## ZrC [Fm-3m, no. 225], F at a vacancy trap on the C sublattice, F next to 6 Zr, including the vacancy's formation, F taken from HF with release of H2, removed C referred to the pure element
r2SCAN+rVV10 on rescaled r2SCAN geometries results
remark: not checked against measurements
energy of solution ΔE$_{sol}$ (ZPE not included): -1.24 eV
E$_{sol}$ incl. r2SCAN ZPE: -1.31 eV

## Ti$_{2}$CN [I4$_{1}$/amd, no. 141], F at a vacancy trap on the Ti sublattice, F next to 5 Ti and 1 C, host C displaced off the lattice sites, including the vacancy's formation, F taken from HF with release of H2, removed Ti referred to the pure element
RPBE on rescaled r2SCAN geometries results
remark: not checked against measurements
energy of solution ΔE$_{sol}$ (ZPE not included): 5.14 eV
E$_{sol}$ incl. r2SCAN ZPE: 5.08 eV

## MoN [Pnma, no. 62], P at a vacancy trap on the N sublattice, P next to 6 Mo and 6 N, including the vacancy's formation, P taken from P2 gas, removed N referred to the pure element
r2SCAN+rVV10 on rescaled r2SCAN geometries results
remark: not checked against measurements; the defect's cell may have distorted, which slightly raises its energy
energy of solution ΔE$_{sol}$ (ZPE not included): 1.35 eV
E$_{sol}$ incl. r2SCAN ZPE: 1.41 eV

## Au [Fm-3m, no. 225], B–vacancy complex, B next to 5 Au, including the vacancy's formation, B taken from B2H6 with release of H2
r2SCAN results
remark: not checked against measurements
energy of solution ΔE$_{sol}$ (ZPE not included): 2.28 eV
ZPE-corrected solution energy: 1.92 eV

## an extra Au atom in hydrogenated amorphous silicon carbonitride (SiCN:H) with 39% H, charge +3, Fermi level at mid-gap, mean over cells' lowest sites
HSE06 on r2SCAN geometries results
remark: not checked against measurements; the glass is a bond-switching model; charge or spin leaves the guest in some cells; this method may prefer other sites
solution energy relative to an isolated Au atom: 4.03 eV

## Ta$_{2}$AlC [P6$_{3}$/mmc, no. 194], B at a vacancy trap on the Ta sublattice, B next to 2 Al and 4 Ta, one Al atom moved from its own site to a site of Ta, including the vacancy's formation, B taken from B2H6 with release of H2, removed Ta referred to the pure element
r2SCAN results
remark: not checked against measurements; a site further from the vacancy may bind it more
energy of solution ΔE$_{sol}$ (ZPE not included): 4.34 eV
ZPE-corrected solution energy: 3.95 eV

## TiN [Fm-3m, no. 225], Bi at the Ti position (Bi$_{Ti}$)
PBEsol on r2SCAN geometries results
remark: not checked against measurements
Bi impurity formation energy, referenced to bulk Bi and bulk Ti: 9.62 eV

## Hf atom inserted into amorphous Si$_{3}$N$_{4}$, charge +1, Fermi level at mid-gap, mean over cells' lowest sites
HSE06 on r2SCAN geometries results
remark: not checked against measurements; a learned potential made the glass; the guest binds to a flaw of the glass in some cells; charge or spin leaves the guest in some cells
solution energy relative to an isolated Hf atom: -6.14 eV